At the r2SCAN+rVV10 level, the etch step (*Ge)2(*GeH)Ge(NH2) + HF(g) → (*Ge)2GeF(NH2) + *GeH2 (HF breaking the Ge-Ge dimer bond) on hydrogen-passivated Ge(100)-2×1 surface with one hydrogen atom on each dimer atom (1.28 nm² cell) (remark: so low a frequency is only rough) shows a transition-state imaginary frequency ν‡ (lower limit) of 114 cm-1. At the RPBE on r2SCAN geometries level, interstitial Re in Nb4N3 (I4/mmm) (remark: not checked against measurements) shows a Re defect formation energy (reference: elemental bulk Re) of 6.99 eV. At the r2SCAN on r2SCAN+rVV10 geometries level, a surface O atom (bonded to Hf, and to Si of the adsorbate; accepting an H bond from O; level with the adsorbate-free surface's top heavy atom) beside reacted SiMe2Cl2 (split into C2H6ClSi (on O) and Cl (on Hf)) on a-HfO$_{2}$ (6.7 OH/nm²) (coverage 0.84 per nm²) (remark: one small patch, and a learned potential made the glass; other products may be lower) shows a Bader atomic charge q(O) in the electronic ground state of -1.49 e and an O Bader charge (core-hole state, incl. hole charge) of -0.87 e. According to HSE06 ΔSCF on r2SCAN+rVV10 geometries, an S atom (bonded to H and C, and to Al of the surface; accepting an H bond from O, donating an H bond to O) of intact adsorbed EtSH on hydroxylated (1$\bar{1}$02)-oriented α-Al$_{2}$O$_{3}$ slab with 4.1 singly coordinated and 4.1 bridging OH groups per nm² (coverage 0.82 per nm²) (remark: its lab check passed, but had no case like this; at best metastable, as a reacted form is lower) has an E$_{B}$(S 2p3/2) (adsorbate-free surface E$_{vac}$ = 0, calibrated to one experimental line) of 167.86 eV. At the transition-state theory with Eckart tunneling on r2SCAN-D4//ωB97X-D3(BJ) level, the vapor-phase conversion of SiCl(CH$_{3}$)$_{3}$ and NH$_{2}$ into SiCl(CH$_{2}$)(CH$_{3}$)$_{2}$ and NH$_{3}$ by an abstraction mechanism shows a log10 of the high-pressure-limit rate constant (cm³ molecule⁻¹ s⁻¹) at 100 °C of -14.2, a log10 of the high-pressure-limit rate constant (cm³ molecule⁻¹ s⁻¹) at 200 °C of -14.0, a log10 of the high-pressure-limit rate constant (cm³ molecule⁻¹ s⁻¹) at 300 °C of -13.8 and a log10 of the high-pressure-limit rate constant (cm³ molecule⁻¹ s⁻¹) at 400 °C of -13.7. At the hybrid DFT (HSE06) level, a Ga vacancy with added 3 H near the interface of Al2O3 on As-terminated In0.5Ga0.5As(001) (5.4 Å into the In0.5Ga0.5As from interface 1, the upper As-terminated (001) face of In0.5Ga0.5As against Al2O3) (remark: one site in one model; one charge is only metastable; this method missed its lab check) shows a defect transition level (+2/0) above E$_{V}$ of In$_{0.5}$Ga$_{0.5}$As of -0.24 eV and a defect transition level (+1/0) above E$_{V}$ of In$_{0.5}$Ga$_{0.5}$As of -0.58 eV. At the rev-vdW-DF2 level, the band of the bend of OH bonded to Si (the lower in wavenumber of 2 such; one mode per cell) at the reacting site before the step O-Ru(C5H5)* + H2O + H2O → O-Ru(OH)* + CpH + H2O (earlier: RuCp2 binds at O-H and loses Cp as CpH) on α-cristobalite SiO$_{2}$(101) with a single-silanol density of 4.9 nm⁻² (1.6 nm² cell) (remark: such values missed their lab check in r2SCAN+rVV10) shows a harmonic vibrational frequency of 984 cm-1. According to harmonic transition-state theory on r2SCAN+rVV10//rev-vdW-DF2, the reaction Cu(Me-amd)* → Cu(CH3NC(CH3)NCH2)* + H* on Al-terminated θ-CuAl2(001) precovered with 15.7 Al per nm² (1.46 nm² cell, Me-amd: N,N'-dimethylacetamidinate) (remark: the same calculation in rev-vdW-DF2 missed its lab check on clean surfaces' barriers; the surface itself rearranges; an adsorbed state may be short-lived; no saddle was found on the path; may be too fast, as any rise to the separated fragments isn't counted) has a 200 °C forward rate constant, log10(k/s⁻¹) of -1.4, a 300 °C forward rate constant, log10(k/s⁻¹) of 1.2 and a 400 °C forward rate constant, log10(k/s⁻¹) of 3.1. At the rev-vdW-DF2//r2SCAN+rVV10 level, the ligand transfer F* + Si(CH3)4 → CH3* + SiF(CH3)3, which hands CH3 to a top Sc atom (originally bonded to 6 F) on ScF3(100) at its sixfold site (1.62 nm² cell) (remark: r2SCAN+rVV10 missed its lab check on barriers) shows a ΔE‡ relative to the adsorbed state of 1.93 eV, a ΔE$_{TS}$ (relative to the separated reactants) of 1.22 eV, a reverse activation energy from an intermediate of 0.85 eV and a largest cumulative energy rise from any state to a later one on the reaction and desorption pathway of 1.95 eV. At the DFT (r2SCAN) level, a Ga atom (bonded to 5 O; to 6 O without the defect; 3.49 Å from the defect) at interstitial H (charge -1; as a hydroxyl; nearest metals In at 2.4 Å, In at 2.6 Å, In at 2.8 Å, In at 2.8 Å and In at 3.5 Å) in amorphous ternary oxide containing indium and gallium in a mole ratio of 3 to 1 (remark: such values missed their lab check; a learned potential made the glass; it may ionize in a larger cell; metals trap two of the electrons, and in HSE06 such forms are almost never as stable as charge +1; includes a lasting rearrangement of the glass) shows a C_Q(⁷¹Ga) of -21.3 MHz and a quadrupolar asymmetry parameter η$_{Q}$ of 0.40. At the r2SCAN+rVV10 level, the ligand transfer F* + AlH(CH3)2 → H* + AlF(CH3)2, which hands H to a top Al atom (originally bonded to 4 F and 2 O) on AlOF in the amorphous phase (1.39 nm² cell) (remark: this method missed its lab check on barriers; a higher saddle may lie on the way; a lower path may exist; a more strongly bound state lies off this path; one site of one small amorphous model; the barrier may be largely the molecule's release from another site; the ligand ends on another atom; the saddle may be that of another motion; the starting site has a lower form) shows a largest cumulative energy rise from any state to a later one on the reaction and desorption pathway of 2.18 eV. According to HSE06 ΔSCF, a Ga atom (bonded to 1 N at 1.91 Å and 4 O at 1.93 to 2.11 Å; bonded to the added N; 0.9 Å into the amorphous In3GaZn2O8 from the interface) at an O vacancy with added N (charge -1; 0.1 Å into the amorphous In3GaZn2O8 from the interface) in a stack of a-Al$_{2}$O$_{3}$/a-In$_{3}$GaZn$_{2}$O$_{8}$ stack (remark: atoms' shifts narrowly missed their lab check; one small model of the interface) has an E$_{B}$(Ga 2p, with defect) − E$_{B}$(Ga 2p, same atom without defect) of -0.57 eV. At the HISS level, an O vacancy near the interface of SiO2 on 4H-SiC(11-20) (5.0 Å into the amorphous SiO2 from interface 1, total charge 0, reaction: Si-Si + H2 → Si-H + H-Si) (remark: one path at one site in one model; not checked against measurements) shows a forward activation energy of 1.96 eV, an E$_{a}$,rev of 3.42 eV and a reaction energy (negative = exothermic) of -1.46 eV. At the DFT (r2SCAN) level, an O atom (bonded to 2 Ga and 1 Zn; 3.90 Å from the defect) at an O vacancy holding two H (charge 0; as two H on metals; the missing O was bonded to 2 Ga and 2 Zn; nearest metals Zn at 1.9 Å, Ga at 2.0 Å, Ga at 2.1 Å, Zn at 2.4 Å and Zn at 3.4 Å) in non-crystalline In–Ga–Zn oxide with [In]:[Ga]:[Zn] = 1:3:2 (remark: not checked against measurements; a learned potential made the glass; with the core hole its sign may differ) shows an initial-state O 1s core-level binding energy shift relative to the O average in the defect-free film of 0.40 eV and an initial-state oxygen 1s core-electron binding energy minus that of the same atom without the defect of 0.00 eV. At the RPBE+D4 level, diffusion of boron in bulk rhodium (remark: the same calculation in r2SCAN missed its lab check) shows an energy of substitutional B above the most favourable B configuration there of 1.76 eV and a relative energy of interstitial B, referenced to the most stable B state there of 0.00 eV. According to TASK, an O vacancy with added Cl near the interface of amorphous ZrO2 on amorphous Al2O3 (0.1 Å into the amorphous Al2O3 from interface 1) (remark: one site in one model; one charge is only metastable; the same calculation in HSE06 missed its lab check) has a thermodynamic transition level ε(0/-1) relative to the valence band maximum of amorphous ZrO$_{2}$ of 4.75 eV. At the rev-vdW-DF2 level, the surface reaction Si$_{3}$H$_{8}$(ads) → SiH$_{3}$SiHSiH$_{3}$(ads) + H(ads) on Ni/Si-terminated NiSi(111) initially covered with 6.9 Cl adatoms per nm² (1.16 nm² cell) (remark: not checked against measurements; an adsorbed state may be short-lived; the layer rearranges into a higher form than its reference, and a lower one may exist) shows a reaction energy E$_{rxn}$, non-interacting separate adsorbates of -0.04 eV. According to r2SCAN+rVV10, polar orthorhombic HfO$_{2}$ (space group 29) with cation-site Ba at 6.25% and compensating O vacancies on 3.12% of the O sublattice ((111) film at 0% biaxial strain, one quasi-random Hf30Ba2O62 cell, uniform polarization reversal with oxygen crossing the cation planes, through Pbcm) has a transition-state cell volume normalised by the number of cation sites of 33.33 Å^3 and a calculated bandgap energy (at the transition state) of 4.07 eV. At the rev-vdW-DF2 level, *MoOF$_{4}$ → *MoOF$_{3}$ + *F on CO*-precovered Mo(110), 10.7 CO* nm⁻² (1.12 nm² cell) shows a r(Mo···F) of the scissile bond in the transition structure of 2.64 angstrom, a TS imaginary mode frequency with a frozen slab (absolute value) of 52 cm-1, a net Bader charge of the adsorbate at the transition state of -0.45 e and an E$_{ZPE}$(TS) − E$_{ZPE}$(IS) of -0.02 eV. According to optB88-vdW on rev-vdW-DF2 geometries, an ordered monolayer of the sulfonic acid C6H6O3S (R-SO3H → RSO3* + ½ H2, R = phenyl) on bare Ta(110) (3.72 molecules per nm², 2 per cell) (remark: not checked against measurements; noisy by about 0.05 eV) has a surface work function prior to functionalisation of 5.00 eV. According to DFT (r2SCAN), SiC (F-43m) (in compression along [111], other stresses relaxed) has a Young's modulus E in the linear elastic regime of 569 GPa. At the HSE06 on r2SCAN geometries level, a Zn atom (bonded to 4 O; 3.49 Å from the defect) at an O vacancy (charge +2; the missing O was bonded to 2 In and 2 Zn; nearest metals Zn at 2.4 Å, In at 2.5 Å, Zn at 2.7 Å, In at 2.8 Å and Zn at 2.9 Å) in amorphous ternary oxide containing indium and zinc in a mole ratio of 1 to 1 (remark: such values missed their lab check; a learned potential made the glass; the sign means little, as η is near 1) shows a ⁶⁷Zn NMR quadrupolar coupling parameter C_Q of -16.1 MHz. According to DD-RSH-CAM, Mn on Ga's site in GaAl7N8 (Cm) (an ordered alloy) (remark: this method missed its lab check on levels) has a photoluminescence linewidth at 300 K for recombination of a conduction-band electron with the defect in charge state 0 of 0.68 eV. At the hybrid DFT (HSE06) level, As on Si's site next to As on Si's site in diamond cubic Si (Fd-3m) (net spin 0 μB at charge +2 and 1 μB at charge +1) (remark: the pair isn't bound at some charges; such barriers missed their lab check, and real ones can be far lower) shows a Marcus activation energy for electron capture by the defect in charge state +2 of 0.20 eV, a classical thermal barrier for hole capture from the 1D configuration-coordinate model, starting charge state +1 of 0.12 eV and a Marcus barrier for valence-band hole capture by the +1 charge state of 0.17 eV. At the RPBE//rev-vdW-DF2 level, the formation of cyclo[CH(Si)CHCHCHCH]* and Cl* from cyclo[CH(SiCl)CHCHCHCH]* on the Sc/Si-terminated ScSi(010) slab (bulk axes c < a < b) shows an activation barrier relative to the adsorbed reactant of 0.00 eV. According to rev-vdW-DF2, a single sulfur adatom on bare WC(0001) ending in W (remark: the same calculation in r2SCAN+rVV10 missed its lab check on barriers) has an E$_{d}$ (hopping, easiest direction) of 0.824 eV. At the DFT (r2SCAN) level, W_Ga with added H near the a-HfO$_{2}$/a-InGaZnO$_{4}$ interface (6.1 Å into the amorphous InGaZnO4 from interface 1) (remark: one site in one model; one charge is only metastable; the glass itself may hold the carrier; includes a wider rearrangement of the stack; an unsure charge correction; not checked against measurements) shows a thermodynamic transition level ε(+4/+2) relative to the valence band maximum of amorphous InGaZnO$_{4}$ of 2.37 eV and a thermodynamic transition level ε(+3/+2) relative to the valence band maximum of amorphous InGaZnO$_{4}$ of 2.00 eV. According to transition-state theory on PBEsol with r2SCAN+rVV10's prefactor, an individual Co adatom on Au(111) at +1.5% (tensile) in-plane biaxial strain (remark: not checked against measurements; only a scale, as the barrier is under 3 kT) has a Γ$_{hop}$ per path in the easiest direction at 250 °C of 2.6e+11 s⁻¹ and a Γ$_{hop}$ per path in the easiest direction at 400 °C of 4.5e+11 s⁻¹. According to r2SCAN+rVV10//rev-vdW-DF2, the CH$_{2}$ adsorbate on Ir(111) precovered with ethylcyclopentadienyl at an areal density of 1.9 nm⁻² (1.61 nm² cell) (remark: the same calculation in rev-vdW-DF2 missed its lab check on clean surfaces; an adsorbed state may be short-lived; the clean surface's cell may differ in width) has an adsorption energy difference from the bare surface (positive if weaker) of 0.13 eV. According to binary-encounter-Bethe (BEB) theory on G0W0 levels//ωB97X-D3(BJ), gaseous ScS (name: scandium monosulfide) (remark: not checked against measurements) has a σ$_{ion}$ (total, electron impact, 8 eV) of 0.258 Å², a σ$_{ion}$ (total, electron impact, 10 eV) of 1.37 Å², a σ$_{ion}$ (total, electron impact, 12 eV) of 2.94 Å², a σ$_{ion}$ (total, electron impact, 15 eV) of 4.83 Å², a σ$_{ion}$ (total, electron impact, 20 eV) of 6.95 Å² and a σ$_{ion}$ (total, electron impact, 30 eV) of 9.13 Å². At the r2SCAN-D4//ωB97X-D3(BJ) level, electron-impact ion-pair formation from gas-phase MgCl(NiPr$_{2}$) giving rearranged Mg(NiPr$_{2}$)⁺ and Cl⁻ (remark: not checked against measurements) shows a thermodynamic threshold (T = 0 K) of 7.80 eV. At the r2SCAN on HSE06 geometries level, a germanium–titanium defect pair (Ge$_\text{Ga}$–Ti$_\text{Ga}$) in beta-gallium oxide (charge +1, spin 1/2, on the Ga site with 4 O at a mean 1.84 Å and the Ga site with 6 O at a mean 2.00 Å, about C1 symmetry, nucleus: Ga with 4 O at 1.83 to 1.87 Å, 3.43 Å from the atom with the most spin) (remark: rough, as it's sensitive to the k-mesh; the isotropic part lacks core polarization; in a test radical the isotropic part was over 25% off the all-electron value) shows a ⁶⁹Ga isotropic hyperfine coupling of 13.1 MHz and a dipolar hyperfine coupling T(⁶⁹Ga) (A∥ = A$_{iso}$ + 2T) of 0.61 MHz.